Computed values

Calculations on europium(II) fluoride (Fm-3m) with B3LYP yield an isotropic shear modulus of 31.6 GPa, an isotropic Young's modulus of 82.0 GPa, an isotropic Poisson's ratio of 0.300, an elastic constant C11 of 117 GPa, an elastic constant C12 of 44.1 GPa and an elastic constant C13 of 44.1 GPa. When it is measured, the shear modulus is 30.81 GPa (fluorite, 300 K, Hill average, ultrasonic pulse), the Poisson's ratio is 0.294 (fluorite, 300 K, Hill average, ultrasonic pulse), the C11 is 121.6 GPa (fluorite, single crystal, 77 K, ultrasonic) and the C12 is 43.4 GPa (fluorite, single crystal, 300 K, ultrasonic).